[HSE06-D3(BJ)//r2SCAN+rVV10] H-covered Si(001)-(2×1) having one P atom as the nearest non-bonded neighbour of the reaction site among equivalent top-layer sites, reaction H* + H* → H2(g) (recombinative desorption) at neighbouring atoms of two dimers in one row (Si-H and Si-H), hydrogen-free phosphorus atom, 2.36 nm² lateral cell (remark: r2SCAN+rVV10 missed its lab check on barriers): barrier height = 2.32 eV, E_a,rev (from adsorbed products) = 0.07 eV, energetic span of the reaction path, desorption included (largest rise from any state to a later one) = 2.32 eV
[r2SCAN+rVV10] bare Mo(110) slab, reaction BuNH2 → C4H10N* + H* (by N-H scission; BuNH2 = butylamine), 1.12 nm² periodic slab model (remark: this method missed its lab check on barriers): reaction barrier from the adsorbed state = 0.79 eV, transition-state energy referenced to the reactants at infinite separation = -0.87 eV